DFT results

Crystal	Symmetry	Case	Functional	Remark	Result
O vacancy close to the o-HfO2(100)/a-SiO2 heterointerface	-	5.9 Å into the amorphous SiO2 from interface 2, at a site bonded to 2 Si	TASK	one site in one model; a metastable level in HSE06; the same calculation in HSE06 missed its lab check	ε(+2/+1) − E_VBM (orthorhombic HfO2) 1.52 eV; ε(+1/0) − E_VBM (orthorhombic HfO2) 0.20 eV
sapphire (aluminum(III) oxide)	-	Ga(Al)-H(i) associate, net spin 0 μB at charge -1 and 1 μB at charge -2	DD-r²SCAN	such values missed their lab check	E(q = -1, Req of q = -2) − E(q = -1, Req of q = -1) 1.85 eV; Huang–Rhys factor S for relaxation in charge state -1 from the geometry of charge state -2 34; 1D effective phonon energy ħΩ, charge -1, -1/-2 CCD 48 meV; 1D effective phonon energy ħΩ, charge -2, -1/-2 CCD 46 meV; PL band width W(0 K) for hole capture by the -2 state 0.74 eV
polar orthorhombic Hf0.5Zr0.5O2(111) thin film (space group Pca2_1) with platinum (111) top and bottom electrodes shorted together	-	6 cation planes thick, ordered alloy, fcc Pt strained to fit the film, abrupt single-domain model, polarization counted from cubic fluorite, with Ta in place of all the outermost cations and 1/2 O added for each outermost cation at its top interface, at the top electrode	PBEsol with a finer k-mesh on r²SCAN+rVV10 geometries	the same calculation in r2SCAN+rVV10 missed its lab check; an electrode reconstructed; includes any change in the interface's bonding	ΔφBn on switching P from pointing toward the electrode to pointing away from it -0.20 eV
non-crystalline In-Ga oxide of metal composition In:Ga = 1:1	-	Ga atom (bonded to 4 O at 1.84 to 1.94 Å), defect-free, quenched sample 7	r2SCAN	such values missed their lab check; a learned potential made the glass; the sign means little, as η is near 1	⁷¹Ga quadrupole coupling C_Q (eQV_zz/h) 22.2 MHz; electric field gradient asymmetry parameter 0.96
amorphous Ga-Zn oxide (Ga:Zn = 5:1)	-	O atom (bonded to 3 Ga; 3.93 Å from the defect) at interstitial H (charge +1; as a hydroxyl; nearest metals Ga at 2.3 Å, Ga at 2.3 Å, Ga at 2.5 Å, Ga at 3.3 Å and Ga at 3.3 Å)	r2SCAN	such values missed their lab check; a learned potential made the glass	oxygen-17 quadrupolar coupling C_Q 5.54 MHz; electric field gradient asymmetry parameter 0.40
amorphous InGaZnO4 quenched at 3 K/ps	-	O atom (neighbours Ga at 1.84 Å (which has 4 O), In at 2.16 Å (4 O), In at 2.19 Å (6 O), In at 2.44 Å (6 O); 2.66 Å from the defect) at an O vacancy (charge +2; the missing O was bonded to 2 In, 1 Ga and 1 Zn; nearest metals Zn at 2.3 Å, Ga at 2.3 Å, In at 2.4 Å, In at 2.4 Å and Zn at 3.7 Å), 1 eV broadening, energy scale calibrated to ZnO's measured peak	LAK with a full core hole on r²SCAN geometries	not checked against measurements; a learned potential made the glass	oxygen K-edge photoabsorption cross section at peak 1 of 3 1.05 Mb; oxygen K-edge photoabsorption cross section at peak 2 of 3 0.78 Mb; O K-edge absorption cross section at the 3rd of 3 peaks 0.42 Mb
reaction RuCl2(CO)3* → RuCl(CO)3* + Cl* on Ru/Si-terminated CsCl-type RuSi(110) precovered with 4.1 I per nm²	-	0.97 nm² cell	r²SCAN+rVV10//rev-vdW-DF2	the same calculation in rev-vdW-DF2 missed its lab check on clean surfaces' barriers; any barrier to entering the layer is left out	apparent activation energy relative to the gas-phase reactant -1.07 eV
orthorhombic (Pca2_1) Hf0.5Zr0.5O2(001) ferroelectric capacitor with Ti-terminated TiN(111) electrodes at zero bias	-	8 cation planes thick, ordered alloy, rock-salt TiN strained to fit the film, abrupt single-domain model, polarization counted from cubic fluorite, with Mo in place of the metal of the electrode's first plane at its top interface, at the bottom electrode	PBEsol with a finer k-mesh on r²SCAN+rVV10 geometries	the same calculation in r2SCAN+rVV10 missed its lab check; includes any change in the interface's bonding	ΔφBn on switching P from pointing toward the electrode to pointing away from it 0.51 eV
alpha-quartz silicon(IV) oxide	-	point defect B(i), net spin 1 μB at charge +2 and 0 μB at charge +1, in a metastable form at charge +1	r2SCAN	one charge is never the lowest (negative U); such values missed their lab check	E(q = +2, Req of q = +1) − E(q = +2, Req of q = +2) 3.02 eV; E(q = +1, Req of q = +2) − E(q = +1, Req of q = +1) 2.35 eV
AlH2 adsorbed on Al/Cu-terminated θ-CuAl2 (101) slab	-	-	rev-vdW-DF2	this method missed its lab check	E_f relative to Al(s) and H2(g) -0.05 eV
Cl_S + Cl_S defect pair, side by side in one S plane, in free-standing 1L 2H-MoS2	-	-	HSE06	the spin is unsure; such sites, shapes and spins missed their lab check	total spin magnetisation (q = -1) 3 Bohr magnetons
carbon	No. 227	point defect W(C), charge +2, W relaxed off the site, no free-carrier scattering, 1e20 defects/cm³	PBEsol (partly with r²SCAN force constants) + T-matrix and Boltzmann transport	the same calculation in r2SCAN missed its lab check on dopants that give free carriers; from a small supercell, whose images affect the defect strongly	loss of lattice thermal conductivity (LTC) at 300 K 86 %; added lattice thermal resistivity Δ(1/κL) at 300 K 2.6 m K/kW
non-crystalline In-Zn oxide of metal composition In:Zn = 5:1	-	O atom (neighbours In at 2.10 Å (which has 5 O), Zn at 2.10 Å (4 O), In at 2.11 Å (6 O), In at 2.40 Å (6 O); 3.01 Å from the defect) at an O vacancy holding one H (charge +1; as H on metal; the missing O was bonded to 4 In; nearest metals In at 2.0 Å, In at 2.4 Å, In at 2.5 Å, In at 2.7 Å and Zn at 3.1 Å)	r2SCAN	not checked against measurements; a learned potential made the glass; without the cell's charged background, about 0.2 eV higher per unit of positive charge; with the core hole its sign may differ	initial-state O 1s binding energy relative to the average for oxygen in the defect-free film 0.30 eV; initial-state O 1s core-level shift (CLS) from the same atom's binding energy in the pristine structure 0.45 eV
wurtzite AlN with Ga on 12.5% of the cation sites and Gd on 12.5% of the cation sites	-	stress-free, one quasi-random Al36Ga6Gd6N48 cell, lowest unconstrained path found for polarization reversal in 48 formula units	r²SCAN+rVV10	4f levels left out	V/N_cation at the transition state 23.23 Å3; c/a ratio at the transition state 1.623; theoretical band-gap energy (at the transition state) 3.16 eV
HfN(100) surface carrying 7.4 adsorbed fluorine atoms per nm², with no adsorbates beforehand	-	removal of one surface atom as HfF(g), 0.81 nm² cell	r²SCAN+rVV10	not checked against measurements; an upper bound; r2SCAN+rVV10's magnetism here may be an artefact	ΔE_removal at the most favorable site found, with any ligands drawn from the surface 7.33 eV
layered hexagonal AlN co-doped with 4.17 cat% Be and 4.17 cat% Sn, held flat	-	stress-free, one quasi-random Al44Be2Sn2N48 cell	PBEsol	the same calculation in HSE06 missed its lab check	theoretical band-gap energy (counting any defect levels) 2.68 eV
monoclinic zirconium(IV) oxide	-	Cl(O)-H(i) associate, charge -1, at a 3-fold site of O, C1 symmetry, local vibrational mode: the 2nd highest of 3	r2SCAN	-	kinetic energy distribution (KED) fraction for the H atom in the defect 0.96
added Mo atom in a-GeS2	-	charge 0, mean over cells	r2SCAN	a learned potential made the glass; a saddle is unconfirmed	Bader net charge qB of Mo at the top of the migration barrier 1.38 e; M_tot at the migration TS 0.0 Bohr magnetons; nearest-neighbor distance of Mo at the transition state of migration 2.15 Å; elastic strain energy of the glass network at the migration transition state 6.38 eV
single extra Ni atom in B- and P-containing silicate glass (BPSG) with 3 B and 2 P per 14 Si	-	charge -1, Fermi level at mid-gap, mean over cells' lowest sites	PBEsol on r²SCAN geometries	not checked against measurements; the glass is a bond-switching model	formation energy in the Ni-rich limit (bulk Ni reference) 3.99 eV; dissolution energy with respect to a free Ni atom -1.47 eV
a single Zn adatom at a close-packed step of W(110)	-	-	PBEsol	the same calculation in r2SCAN+rVV10 missed its lab check on barriers	upper-terrace diffusion barrier (hopping) 0.303 eV; hop barrier for an adatom attached at the step's foot, moving along the step 0.352 eV; activation energy for hopping down over the step edge, starting at the upper edge 0.444 eV; Ehrlich–Schwöbel barrier via hopping (saddle-point energy at the step minus that on the terrace) 0.203 eV
gaseous La(NH2)(NEtMe)2⁻	-	doublet, anion of: amidobis(ethylmethylamido)lanthanum	ωB97X-D3(BJ)	-	ZPVE 6.546 eV
non-crystalline Ga-Zn oxide of metal composition Ga:Zn = 1:5	-	Zn atom (neighbours O at 1.90, 1.91 and 1.98 Å; nearest metal Zn at 3.03 Å; 3.19 Å from the defect) at interstitial H (charge +1; as a hydroxyl; nearest metals Zn at 2.5 Å, Zn at 2.6 Å, Zn at 2.6 Å, Zn at 2.7 Å and Zn at 2.7 Å)	r2SCAN	such values missed their lab check; a learned potential made the glass; includes a lasting rearrangement of the glass	nuclear quadrupole coupling constant C_Q of ⁶⁷Zn 49.7 MHz; electric field gradient asymmetry parameter 0.21
gold	No. 225	In_Au at the (111) CTB, relative to its site in the bulk	r²SCAN (VASP)	not checked against measurements	site energy at 0.0 Å from the fault center (hexagonal stacking) -0.038 eV; segregation energy in a cubic-stacked layer 2.4 Å from the fault centre -0.025 eV; segregation energy in a cubic-stacked layer 4.8 Å from the fault centre -0.006 eV
F/AlN(0001) at θ = 0.75 F per surface Al	-	Al atom (bonded to 3 Cl, and to 2 F of the surface) of intact adsorbed AlCl3, coverage 1.00 per nm²	HSE06 ΔSCF on r²SCAN+rVV10 geometries	its lab check passed, but had no case like this; the slab has an unscreened polarization field; partly dissociated, with a bond stretched by over 18%; the slab's own field lowers the top's lines by roughly 0.55 eV against the substrate's; its calibration, in a metal, may not carry over; at best metastable, as a reacted form is lower; a bond of the surface opens	BE(Al 2p3/2) relative to E_vac of the surface prior to adsorption (single-line experimental calibration) 82.49 eV
an O vacancy near the interface of amorphous Al2O3 on ZnO(11-20)	-	3.9 Å into the ZnO from interface 2, at a site bonded to 4 Zn	TASK	one site in one model; the same calculation in HSE06 missed its lab check	defect effective U parameter centered on charge state +1 -0.65 eV
atomic H adsorbed on Ni/Si-terminated NiSi(111) precovered with 1.9 dmap per nm²	-	1.54 nm² cell, dmap: 1-dimethylamino-2-propoxide	r²SCAN+rVV10//rev-vdW-DF2	the same calculation in rev-vdW-DF2 missed its lab check on clean surfaces; the layer rearranges into a lower form than its reference; the clean surface's cell may differ in width	change in adsorbate binding energy from the clean surface (positive = weakened, negative = strengthened) -0.02 eV
O vacancy with extra NH, near the a-La2O3/a-SiO2 interface	-	0.5 Å into the amorphous La2O3 from interface 1	HSE06	one site in one model; a nearby site is lower; a lower state of another sort isn't counted; a lower structure may be missing; the passivant doesn't stay bonded at the defect; a lower electronic state wasn't relaxed; includes a wider rearrangement of the stack; an unsure charge correction; its depth differs with its charge; not checked against measurements	binding energy with respect to a gas-phase NH radical (positive when bound) for EF at the valence band edge of amorphous La2O3 11.23 eV
fcc Cu Σ5 (310)[001] symmetric tilt GB with B on an interstitial site	-	one B atom per 0.20 nm² of boundary, pulled along its normal at 0 K with the lateral lattice held, 40-site bicrystal 3.6 Å across at its narrowest with boundaries 12 Å apart, strain counted from the clean bicrystal's length, tension positive	r2SCAN	not fully relaxed	axial stress at an applied strain of 19.5% 12.9 GPa; axial stress at an applied strain of 21% 13.1 GPa; axial stress at an applied strain of 24% 12.2 GPa; axial stress at an applied strain of 27% 11.9 GPa
As-for-Si substitution near the Si4O5N2/Si(001) interface	-	1.6 Å into the amorphous Si4O5N2 from interface 2, at a site bonded to 1 N + 3 O	HSE06	one site in one model; includes a wider rearrangement of the stack; not converged with the cell's size; this method missed its lab check; includes rebonding	optical (vertical) transition level ε_opt(0→+1) above the valence band edge of Si -0.04 eV; relaxation energy after the vertical transition from charge 0 to +1 0.67 eV; ΔQ = (Σ mi ΔR_i²)^½ between charge states +1 and 0 19.3 amu^½ Å
gaseous (cyclopentadienyl)indium (InCp)	-	In atom (bonded to 5 C), isolated molecule	all-electron r²SCAN ΔSCF on r²SCAN+rVV10 geometries	its lab check passed, but lacked some of these elements	XPS chemical shift of In 3d5/2 referenced to In bound to 3 C in gaseous In(CH3)3 0.13 eV
unmodified nickel (111)	-	ordered monolayer of the carboxylic acid C13H26O2 (R-COOH → RCOO* + ½ H2, R = dodecyl), 4.81 molecules per nm², 1 per cell	r²SCAN+rVV10 on rev-vdW-DF2 geometries	not checked against measurements; uncertain by about 0.2 μB	Δμ_spin of the ferromagnetic slab (coated − uncoated) 0.0 μB per molecule
β-Si3N4 (10-10), starting from the bare surface, with 3 O in place of 2 N at 0.8 per nm²	-	recoil ejection of O from the surface, kick along the outward normal to the O atom, which has 2 O-Si bonds to the surface and is outermost, 1.32 nm² cell at 0 K	r²SCAN+rVV10 on r²SCAN geometries	not checked against measurements	vertical dissociation energy for removing a neutral oxygen atom at fixed geometry 8.44 eV